## CoSiTe (space group P2₁/c)
r2SCAN+rVV10 results
magnetization M: 0.0 μB per atom

## Ni₂SnRe₂TeO₁₄ (space group P3)
r2SCAN+U+rVV10 results
magnetization M: 0.0 μB per atom

## NaDyS2 (space group R-3m)
r2SCAN+rVV10 results
remark: 4f moments left out
magnetization M: 0.0 μB per atom

## Sc₂HfN₃ (space group P6₃/mmc)
r2SCAN meta-GGA results
magnetization M: 0.1 μB per atom

## Cs₂LiAlAsP (space group Cmce)
r2SCAN+rVV10 results
magnetization M: 0.0 μB per atom

## RhTaO₄ (space group Pna2₁)
r2SCAN meta-GGA results
magnetization M: 0.0 μB per atom

## Ti₃WGe₄Sb₂Te₂ (space group P4mm)
r2SCAN meta-GGA results
magnetization M: 0.0 μB per atom

## Zr4Ni2In5 (space group P2/m)
r2SCAN meta-GGA results
magnetization M: 0.0 μB per atom

## Ti₇O₁₃ (space group C2/m)
r2SCAN meta-GGA results
magnetization M: 0.0 μB per atom

## Al₄Zr₃Ta₃N₁₂ (space group R-3m)
r2SCAN meta-GGA results
magnetization M: 0.0 μB per atom

## Ti2Sn2WMoO14 (space group P-1)
r2SCAN+rVV10 results
magnetization M: 0.0 μB per atom

## LiSbS2 (space group Pnma)
HSE06 hybrid DFT results
magnetization M: 0.0 μB per atom

## Y₂Ru₃Si₃ (space group P4/nmm)
r2SCAN meta-GGA results
magnetization M: 0.0 μB per atom

## ThSiSe (space group P21/m)
r2SCAN meta-GGA results
magnetization M: 0.0 μB per atom

## alpha-Mg₂C₃
r2SCAN+rVV10 results
magnetization M: 0.0 μB per atom

## Ti₁₃C₁₂Bi (space group P3m1)
r2SCAN meta-GGA results
magnetization M: 0.0 μB per atom

## SrBeSi (space group P6₃/mmc)
r2SCAN+rVV10 results
magnetization M: 0.0 μB per atom

## YHf₂Re₆ (space group Cmcm)
r2SCAN meta-GGA results
magnetization M: 0.0 μB per atom

## YSnTe₃ (space group R3m)
r2SCAN meta-GGA results
magnetization M: 0.0 μB per atom

## InNb8P4Se8 (space group P-6m2)
r2SCAN+rVV10 results
magnetization M: 0.0 μB per atom

## Ba3Ru2O9 (space group R-3c)
r2SCAN meta-GGA results
magnetization M: 0.3 μB per atom

## Nb4Ge3 (space group I-43d)
DFT (PBEsol) results
magnetization M: 0.0 μB per atom

## BaAg₁₆In₁₆Se₁₆S₁₅ (space group P2)
HSEsol results
magnetization M: 0.0 μB per atom

## CsTi2As2O (space group Pmmn)
r2SCAN meta-GGA results
remark: the magnetic order is undecided
magnetization M: 0.2 μB per atom